compound	symmetry	case	method	remark	atomic spin population (Voronoi partitioning) [electrons]
4H-SiC	P63mc	P on C's site next to P on Si's site, 4H polytype, charge +1, spin 1/2, on the hexagonal site of C and the quasi-cubic site of Si, about Cs symmetry, nucleus: Si with 4 C at 1.88 to 1.90 Å, 2.78 Å from the atom with the most spin	DD-PBE0 on HSE06 geometries	this charge is never the stable one	0.044